First-principles data

* CsRbAl$_2$I$_8$ (space group R$\bar{3}$, rhombohedral): r2SCAN+rVV10 Al–I nearest-neighbor distance 2.54 Å, Rb–I nearest-neighbor distance 3.65 Å, Cs–I nearest-neighbor distance 4.02 Å
* C$_{13}$H$_{21}$Cl$_2$FN$_2$Pd (space group P$\bar{1}$, triclinic): r2SCAN+rVV10 H–C nearest-neighbor distance 1.08 Å, NN C–C separation 1.39 Å, N–C nearest-neighbor distance 1.47 Å, C–Cl nearest-neighbor distance 1.78 Å, H–F nearest-neighbor distance 1.89 Å, Pd–C nearest-neighbor distance 1.90 Å
* Mo$_3$CrB$_4$ (space group Imm2, orthorhombic): r²SCAN NN B–B separation 1.85 Å, Cr–B nearest-neighbor distance 2.21 Å, Mo–B nearest-neighbor distance 2.28 Å
* BaYCoMnO$_5$ (space group Cm, monoclinic): r2SCAN+U Co–O nearest-neighbor distance 1.96 Å, Mn–O nearest-neighbor distance 1.98 Å, Y–O nearest-neighbor distance 2.36 Å, Ba–O nearest-neighbor distance 2.73 Å
* Sr$_2$PdGe$_3$ (space group Fmmm, orthorhombic): r²SCAN Pd–Ge nearest-neighbor distance 2.47 Å, Sr–Ge nearest-neighbor distance 3.36 Å
* Cs$_2$Tl$_2$TeSe$_2$ (space group C2/m, monoclinic): r2SCAN+rVV10 Tl–Se nearest-neighbor distance 2.90 Å, Tl–Te nearest-neighbor distance 2.94 Å, Cs–Se nearest-neighbor distance 3.72 Å
* YAu$_4$Al$_3$ (space group P4/mmm, tetragonal): r²SCAN NN Al–Al separation 2.52 Å, Au–Al nearest-neighbor distance 2.54 Å, Y–Al nearest-neighbor distance 3.34 Å
* LaGdO2I2 (space group P4mm): r2SCAN+rVV10 Gd–O nearest-neighbor distance 2.30 Å, La–O nearest-neighbor distance 2.37 Å, Gd–I nearest-neighbor distance 3.42 Å, La–I nearest-neighbor distance 3.44 Å
* CaAcMg2 (space group Fm-3m): r²SCAN Ac–Mg nearest-neighbor distance 3.52 Å, Ca–Mg nearest-neighbor distance 3.52 Å
* Ta$_3$TeI$_7$ (space group P6$_3$mc, hexagonal): r2SCAN+rVV10 Ta–Te nearest-neighbor distance 2.71 Å, Ta–I nearest-neighbor distance 2.74 Å
* MoPd$_8$Pt$_2$ (space group P$\bar{1}$, triclinic): r²SCAN Mo–Pt nearest-neighbor distance 2.68 Å, NN Pd–Pd separation 2.70 Å, Pd–Pt nearest-neighbor distance 2.72 Å
* CsK$_2$SbS$_4$ (space group I$\bar{4}$2m, tetragonal): r2SCAN+rVV10 Sb–S nearest-neighbor distance 2.34 Å, K–S nearest-neighbor distance 3.07 Å, Cs–S nearest-neighbor distance 3.65 Å
* C$_{18}$H$_{16}$Cl$_2$N$_2$O$_2$ (space group P$\bar{1}$, triclinic): r2SCAN+rVV10 H–N nearest-neighbor distance 1.01 Å, C–H nearest-neighbor distance 1.08 Å, C–O nearest-neighbor distance 1.24 Å, NN C–C separation 1.39 Å, C–Cl nearest-neighbor distance 1.74 Å
* NbVCo6 (space group R3m): r²SCAN V–Co nearest-neighbor distance 2.41 Å, NN Co–Co separation 2.43 Å, Nb–Co nearest-neighbor distance 2.51 Å
* Rb$_2$Hf(PO$_4$)$_2$ (space group P$\bar{3}$, trigonal): r²SCAN P–O nearest-neighbor distance 1.51 Å, Hf–O nearest-neighbor distance 2.06 Å, Rb–O nearest-neighbor distance 2.80 Å
* Pt2CuZn5 (space group I4/mmm): r²SCAN Cu–Zn nearest-neighbor distance 2.61 Å, NN Zn–Zn separation 2.61 Å, Pt–Zn nearest-neighbor distance 2.63 Å
* Y3ZrP4 (space group Cmmm): r²SCAN Zr–P nearest-neighbor distance 2.71 Å, Y–P nearest-neighbor distance 2.78 Å
* LaCoN (space group P42/mmc): r²SCAN Co–N nearest-neighbor distance 1.83 Å, La–N nearest-neighbor distance 2.61 Å
* LiIO$_3$ (space group Pna2$_1$, orthorhombic): r²SCAN I–O nearest-neighbor distance 1.80 Å, Li–O nearest-neighbor distance 1.96 Å
* Rb2In2As2O (space group C2/m): r2SCAN+rVV10 In–O nearest-neighbor distance 2.08 Å, In–As nearest-neighbor distance 2.67 Å, Rb–O nearest-neighbor distance 3.05 Å
* Co$_2$Rh$_3$Ir$_3$ (space group Immm, orthorhombic): r²SCAN Co–Ir nearest-neighbor distance 2.57 Å, Co–Rh nearest-neighbor distance 2.58 Å, Rh–Ir nearest-neighbor distance 2.69 Å, NN Rh–Rh separation 2.69 Å
* Nb6Mo5Cr (space group Immm): r²SCAN Nb–Mo nearest-neighbor distance 2.76 Å, Nb–Cr nearest-neighbor distance 2.79 Å
* C$_2$H$_5$N$_4$O$_3$PZn (space group C2/c, monoclinic): r2SCAN+rVV10 N–H nearest-neighbor distance 1.01 Å, C–N nearest-neighbor distance 1.17 Å, P–H nearest-neighbor distance 1.40 Å, P–O nearest-neighbor distance 1.52 Å, Zn–O nearest-neighbor distance 1.92 Å
* CaHBr$_2$ (space group C2/m, monoclinic): r2SCAN+rVV10 NN H–H separation 0.75 Å, H–Br nearest-neighbor distance 2.82 Å, Ca–Br nearest-neighbor distance 2.90 Å
* K3MgCd2Cl9 (space group P-3m1): r2SCAN+rVV10 Mg–Cl nearest-neighbor distance 2.47 Å, Cd–Cl nearest-neighbor distance 2.58 Å, K–Cl nearest-neighbor distance 3.58 Å
* EuI$_2$F (space group P6$_3$/mmc, hexagonal): r2SCAN+rVV10 Eu–F nearest-neighbor distance 2.37 Å, Eu–I nearest-neighbor distance 3.31 Å
* Sr$_2$CaPbBr$_8$ (space group P2/m, monoclinic): r2SCAN+rVV10 Ca–Br nearest-neighbor distance 2.90 Å, Pb–Br nearest-neighbor distance 3.00 Å, Sr–Br nearest-neighbor distance 3.02 Å
* antiperovskite K$_3$AuO: r2SCAN+rVV10 K–O nearest-neighbor distance 2.59 Å, K–Au nearest-neighbor distance 3.66 Å
* C$_{26}$H$_{46}$O$_4$ (space group P$\bar{1}$, triclinic): r2SCAN+rVV10 C–H nearest-neighbor distance 1.08 Å, C–O nearest-neighbor distance 1.36 Å, NN C–C separation 1.39 Å
* Ba3Ag2PuO9 (space group P-3m1): r²SCAN Pu–O nearest-neighbor distance 2.00 Å, Ag–O nearest-neighbor distance 2.11 Å, Ba–O nearest-neighbor distance 2.80 Å
* CaCe(BO$_3$)$_2$ (space group R$\bar{3}$, rhombohedral): r²SCAN B–O nearest-neighbor distance 1.38 Å, Ce–O nearest-neighbor distance 2.27 Å, Ca–O nearest-neighbor distance 2.37 Å
* C$_{27}$H$_{28}$AsI$_2$PPd (space group P1, triclinic): r2SCAN+rVV10 C–H nearest-neighbor distance 1.08 Å, NN C–C separation 1.35 Å, C–P nearest-neighbor distance 1.82 Å, C–As nearest-neighbor distance 1.92 Å, Pd–P nearest-neighbor distance 2.29 Å, Pd–I nearest-neighbor distance 2.66 Å